We ran PBEsol on ScRhPb in Pnma (remark: without LO-TO splitting) and found that its top optical phonon is 234 cm⁻¹.
We ran PET-OMAD-S (machine-learned potential) on Ti2BiSb3 in Fmm2 (remark: without LO-TO splitting) and found that its top optical phonon is 258 cm⁻¹.
We ran r²SCAN on In2CN2O2 in P-3m1 (remark: without LO-TO splitting) and found that its top optical phonon is 2169 cm⁻¹.
When VSnPtTe6 in Cm is calculated with MACE-MPA-0 (machine-learned potential) (remark: without LO-TO splitting), the top optical phonon is 176 cm⁻¹.
When C12H14MnN4O14 in P-1 is calculated with r2SCAN+rVV10 (remark: without LO-TO splitting), the top optical phonon is 3702 cm⁻¹.
We ran MACE-MPA-0 (machine-learned potential) on HfFeRhTl in F-43m (remark: without LO-TO splitting) and found that its top optical phonon is 164 cm⁻¹.
We ran PET-OMat-S (machine-learned potential) on ZnFe2Se4 in C2/m (remark: doubtful: it relaxed to a cell whose proportions differ from the given one's by over 8%; without LO-TO splitting) and found that its top optical phonon is 264 cm⁻¹.
We ran PBEsol on TlRbK2Cl4 in P2/m (remark: without LO-TO splitting) and found that its top optical phonon is 148 cm⁻¹.